Calculations on monoclinic Y₆C₂NO₃ (C2/m) with r2SCAN meta-GGA yield a DOS within ~0.4 eV of E_F of 0.136 states/eV per atom, a highest Gamma-point phonon wavenumber of the calculated cell of 561.9 1/cm and a formation energy referenced to the R3̄m phases of Y₂NO and Y₂CO of -34.44 meV per atom.
Calculations on trigonal TaHfS₃Se (P3m1) with rVV10 yield a computed band gap of 0.00 eV.
Calculations on orthorhombic NiTeSe (Pmn2₁) with MACE-MPA-0 (machine-learned potential) yield a mean atomic volume of 20.5 Å3/atom.
Calculations on orthorhombic SrMg₂O₃ (Immm) with r2SCAN meta-GGA yield a mean atomic volume of 12.2 Å3/atom.